Computed values

| Crystal | System | Functional | Remark | Result |
|---|---|---|---|---|
| atomic Co adsorbed on Co/Si-terminated CoSi2(110) | - | RPBE//rev-vdW-DF2 | the same calculation in rev-vdW-DF2 missed its lab check | formation energy with respect to Co(s) -1.26 eV |
| near-interface N vacancy in Si₃N₄/Si(111) | 1.2 Å deep in amorphous Si₃N₄ measured from interface 2, site bonded to 3 Si atoms, Fermi level at the VBM of Si, N₂ molecules as reservoir | HISS | one site in one model; not checked against measurements | formation energy for a defect charge of +1 3.99 eV; formation energy for a defect charge of 0 4.73 eV; formation energy for a defect charge of -1 6.03 eV |
| V_O near the a-Al₂O₃/a-InGa₃Zn₂O₈ interface | site in the amorphous Al₂O₃ film, 3.2 Å off interface 1, CN = 4 (Al), electron chemical potential at the a-InGa₃Zn₂O₈ VBM, with respect to O₂ molecules | HSE06 | one site in one model; not checked against measurements | formation energy for a defect charge of +1 2.76 eV; formation energy for a defect charge of 0 6.66 eV |
| adsorbed SiCl₃ on Ru(0001) | - | r2SCAN+rVV10//rev-vdW-DF2 | the same calculation in rev-vdW-DF2 missed its lab check | E_form (ref. HCl(g), SiH₄(g), H₂(g)) -4.83 eV |
| Hf/N-terminated HfN(100) with adsorbed HfCl₂ | - | rev-vdW-DF2 | this method missed its lab check | formation energy (reference species: Hf(s), HCl(g), H₂(g)) -4.24 eV |
| adsorbed Ir(CH₂CHCH₂)₂ on Ir(211) | - | optB88-vdW//rev-vdW-DF2 | the same calculation in rev-vdW-DF2 missed its lab check | formation energy (reference species: Ir(s), CH₄(g), H₂(g)) 3.05 eV |
| interstitial H near the interface of SiO2 on Si0.5Ge0.5(001) strained to Si | 2.1 Å into the Si0.5Ge0.5 from interface 1, bonded to 2 Si at charge +1, bonded to 1 Si at charge -1, Fermi level at the VBM of Si0.5Ge0.5, against H2 molecules | HISS | one site in one model; its depth differs with its charge; not checked against measurements | formation energy for a defect charge of -1 1.85 eV |
| NH₂ on N(CH₃)₂-precovered Mo(110) (2.7 N(CH₃)₂/nm²) | supercell area of 1.12 nm² | rev-vdW-DF2 | this method missed its lab check on clean surfaces | E_f (vs. NH₃(g), H₂(g)) -1.21 eV; adsorption energy relative to that on the clean surface (positive = destabilized) 0.03 eV |
| nitrogen incorporated in place of oxygen in an amorphous In-Ga-O network (In-to-Ga ratio of 2 to 1) | threefold O site in the pristine host with Ga at 1.83 Å and In at 2.11 and 2.19 Å, EF = EC, ½N₂ and ½O₂ as references | HISS | a learned potential made the glass; not checked against measurements, and a related check on crystals missed; a single hole may be bound too weakly; one site in one model | energy of formation for charge state 0 4.68 eV |
| interstitially incorporated O₂ molecule in amorphous gallium-zinc oxide (Ga:Zn molar ratio of 5:1) | site next to a void, relaxing at q = 0 to triplet O₂ with no O–metal bonds, Fermi level at the CBM, referenced to gas-phase O₂ | HSE06 (relaxed in HSE06) | a learned potential made the glass; not checked against measurements, and a related check on crystals missed; without dispersion; one site in one model | energy of formation for charge state 0 1.04 eV; energy of formation for charge state -1 -0.04 eV; energy of formation for charge state -2 -0.66 eV |
| N_O defect in a-In-Ga-Zn-O with a cation ratio of In:Ga:Zn = 4:2:3 | O site, original bond lengths Ga–O 1.88 Å, Zn–O 2.05 and 2.06 Å, In–O 2.41 Å, EF at the CBM, referenced to ½N₂ and ½O₂ | HSE06 (relaxed in HSE06) | a learned potential made the glass; not checked against measurements, and a related check on crystals missed; one site in one model | energy of formation for charge state +1 5.54 eV; energy of formation for charge state 0 4.70 eV; energy of formation for charge state -1 3.25 eV |
| O vacancy in amorphous In–Ga–Zn–O with a cation ratio In:Ga:Zn of 5:1:6 | site average, EF at the conduction-band edge, referenced to ½O₂ | DD-PBE0 | a learned potential made the glass; not checked against measurements | energy of formation for charge state +2 3.42 eV |
| CH₂CH₂OH adsorbed on Cl-precovered Rh(111) with 6.0 Cl atoms per nm² | supercell area of 1.01 nm² | r2SCAN+rVV10//rev-vdW-DF2 | the same calculation in rev-vdW-DF2 missed its lab check on clean surfaces; the slab's lower magnetic state isn't used | E_form (ref. CH₄(g), H₂O(g), H₂(g)) 1.52 eV; adsorption energy relative to that on the clean surface (positive = destabilized) 0.14 eV |
| vacant O site near the boundary between Al₂O₃ and Al₀.₂₅Ga₀.₇₅N(0001) | 4.7 Å into amorphous Al₂O₃ from interface 2 (N face, (000-1), of Al₀.₂₅Ga₀.₇₅N), site bonded to 3 Al, EF at the Al₀.₂₅Ga₀.₇₅N VBM, relative to O₂ molecules | HISS | one site in one model; not checked against measurements | formation energy for a defect charge of +1 3.16 eV; formation energy for a defect charge of 0 6.71 eV |
| fluorine incorporated in place of oxygen in an amorphous In-Zn-O network (In-to-Zn ratio of 1 to 3) | substituting for O that had Zn neighbors at 1.95, 1.99 and 2.04 Å and one In at 2.08 Å, Fermi energy at the conduction band edge, with respect to ½F₂ and ½O₂ | HSE06 (relaxed in HSE06) | a learned potential made the glass; not checked against measurements; one site in one model; may include the glass's own relaxation; the ion has left its site, so it's more like an interstitial near a neutral vacancy | energy of formation for charge state -1 0.31 eV |
| Mo/N-terminated β-Mo₂N(001) with adsorbed MoO(HCl)(NH)Cl | - | RPBE//rev-vdW-DF2 | the same calculation in rev-vdW-DF2 missed its lab check; some starts fell apart, so it may be short-lived | formation energy w.r.t. Mo(s) + HCl(g) + NH₃(g) + H₂O(g) + H₂(g) -1.58 eV |